DFT results

Task: estimate the HSE06 hybrid DFT result for Ni$_{8}$P in I4/mmm.
Answer: D(E) averaged from about 0.2 eV below to about 0.2 eV above E$_{F}$ 0.368 states/eV per atom, spin polarisation of the electronic states near the Fermi level -34.80 % and max. atomic spin moment m$_{s}$ 0.774 Bohr magnetons

Task: estimate the r2SCAN+SOC result for a neutral tantalum monovacancy in Mo$_{7}$Ta in P4/mmm (32-atom cell).
Answer: D(E) averaged from about 0.4 eV below to about 0.4 eV above E$_{F}$ 0.575 states/eV per atom

Q: What does r2SCAN+SOC give for a neutral palladium monovacancy in PdIrTi$_{6}$ in Pm$\bar{3}$ (32-atom cell, from the pure elements)?
A: The formation enthalpy is 4.26 eV.

Q: What does r2SCAN+rVV10 give for neutral germanium on the palladium site in Ni$_{2}$PdWGe$_{2}$ in P4mm (24-atom cell)?
A: The D(E) averaged from about 0.4 eV below to about 0.4 eV above E$_{F}$ is 0.570 states/eV per atom.

Task: estimate the EAM (force field) result for Ni$_{8}$TiZr$_{3}$ in Immm (remark: doubtful: it relaxed to a cell whose proportions differ from the given one's by over 8%).
Answer: atomic volume 13.5 Å^3/atom

Task: estimate the DFT-LDA result for a neutral carbon monovacancy (site 2 of 2) in Ge$_{2}$Si$_{3}$C$_{3}$ in Amm2 (32-atom cell).
Answer: D(E) averaged from about 0.4 eV below to about 0.4 eV above E$_{F}$ 0.152 states/eV per atom

Q: What does vdW-DF-C09 give for gallium at the silicon position (site 2 of 2) in Pd$_{2}$Si in P31m (1 in 9) (remark: doubtful: it includes the strain energy of another functional's geometry)?
A: The ΔE$_{sub}$ is 0.17 eV.

Task: estimate the HSE06 hybrid DFT result for YScSe2O6F2 in Pm.
Answer: formation energy per atom -2.46 eV atom⁻¹

Task: estimate the PET-OMAD-S (machine-learned potential) result for a neutral antimony monovacancy in PdLi$_{2}$Sb in F$\bar{4}$3m (32-atom cell, from the pure elements).
Answer: formation enthalpy 2.32 eV

As measured, undoped Cu2ZnGeSe4 (phase not stated) has a band gap of 1.63 eV (direct).
Task: estimate the r2SCAN0 result for Mg substituting for Zn in stannite Cu2ZnGeSe4 in I-42m (1 in 4) (remark: doubtful).
Answer: theoretical largest E$_{g}$ near the Fermi energy 1.730 eV

Task: estimate the DFT (PBEsol) result for a neutral Cl vacancy (4-fold site) in KNa2SbCl6 in R3 (30-atom cell, from the pure elements).
Answer: formation enthalpy 2.76 eV

Q: What does HSE06 hybrid DFT give for the (1 0 0) face of Al$_{2}$PdZr$_{2}$ in P4/mbm (16.2 Å film)?
A: The theoretical band gap is 0.00 eV.

Q: What does DFT (PBEsol) give for AgSrF$_{4}$ in I4/mcm?
A: The formation energy per atom is -2.52 eV atom⁻¹.

Q: What does DFT (PBEsol) give for a (100) slab of Mn$_{2}$YGeSi (about 8 Å thick, with Re for the outermost Mn)?
A: The electron work function is 4.47 eV.

Task: estimate the r2SCAN+SOC result for neutral silver on the zinc site (site 1 of 2) in Zn$_{3}$AgPt$_{12}$ in P4/mmm (32-atom cell, from the pure elements) (remark: doubtful: it includes the strain energy of another functional's geometry).
Answer: formation enthalpy 1.56 eV

Task: estimate the PBEsol+DMFT result for the (1 0 1) face of Rh$_{5}$FeMg$_{4}$ in P4/mmm (9.0 Å film).
Answer: theoretical band gap 0.00 eV

Task: estimate the BEEF-vdW result for Mo$_{3}$TaSe$_{8}$ in Pm.
Answer: D(E) averaged from about 0.4 eV below to about 0.4 eV above E$_{F}$ 0.341 states/eV per atom

Task: estimate the HSE06 hybrid DFT result for the (0 1 0) face of Pb$_{5}$S$_{4}$Te in Immm (12.1 Å film).
Answer: theoretical band gap 1.65 eV

Q: What does r2SCAN meta-GGA give for CdZnHg$_{6}$Te$_{8}$ in P1?
A: The formation energy per atom is -0.28 eV atom⁻¹.

Task: estimate the r2SCAN-L result for AgAuMg$_{2}$ in P4/mmm.
Answer: D(E) averaged from about 0.4 eV below to about 0.4 eV above E$_{F}$ 0.287 states/eV per atom

Q: What does DFT (PBEsol) give for RbSeO$_{4}$F in P$\bar{1}$?
A: The electron effective mass is 2.83 m_0.

Task: estimate the DFT (PBEsol) result for CrCo3 in Pm-3m.
Answer: spin polarisation of the electronic states near the Fermi level -30.88 % and max. atomic spin moment m$_{s}$ 1.139 Bohr magnetons

Q: What does r2SCAN meta-GGA give for zirconium at the tellurium position in beta-TeO$_{3}$ (1 in 8)?
A: The total magnetic moment per cell is 2 Bohr magnetons and the max. atomic spin moment m$_{s}$ is 0.144 Bohr magnetons.

Task: estimate the AM05 result for a neutral strontium interstitial in CoRuSrO$_{6}$ in P312 (27-atom cell, from the pure elements) (remark: doubtful: it includes the strain energy of another functional's geometry).
Answer: formation enthalpy -3.31 eV

Q: What does HSE06 hybrid DFT give for Pd substituting for Be in orthorhombic BeSiN2 in Pna21 (1 in 8)?
A: The theoretical largest E$_{g}$ near the Fermi energy is 3.018 eV, the theoretical E$_{LUMO}$ − E$_{HOMO}$ is 1.665 eV, the total magnetic moment per cell is 2 Bohr magnetons and the max. atomic spin moment m$_{s}$ is 1.041 Bohr magnetons.

Q: What does r2SCAN meta-GGA give for the (1 1 0) face of InCo$_{2}$Ta in Fm$\bar{3}$m (6.4 Å film)?
A: The mean NN distance is 2.599 Å, the film thickness measured between the outermost atomic centers is 4.860 Å and the separation of the closest pair of atoms is 2.555 Å.

Q: What does PET-MAD-S 1.6 (machine-learned potential) give for Bi$_{3}$Sn$_{2}$Cs$_{6}$Sb$_{3}$ in P1?
A: The compression modulus is 15 GPa.

Q: What does DFT (PBEsol) give for molybdenum at the niobium position in A15 SnNb$_{3}$ (1 in 24)?
A: The ΔE$_{sub}$ is 0.08 eV.

Task: estimate the HSE12 result for a neutral Sb interstitial in EuCuSb in P63/mmc (24-atom cell) (remark: doubtful).
Answer: D(E) averaged from about 0.4 eV below to about 0.4 eV above E$_{F}$ 0.214 states/eV per atom

Task: estimate the DFT-LDA result for the (100) surface of Hf5In2 in C2/m (18.9 Å film) (remark: doubtful: it includes the strain energy of another functional's geometry).
Answer: specific surface energy 2.01 J/m²

Task: estimate the vdW-DF3-opt2 result for Bi$_{3}$CuO$_{6}$ in P2/m.
Answer: electron effective mass 4.76 m_0

Task: estimate the HISS result for the (0 1 0) face of Pb$_{6}$S$_{2}$SeTe$_{3}$ in C2/m (13.2 Å film).
Answer: CBM depth below vacuum 3.53 eV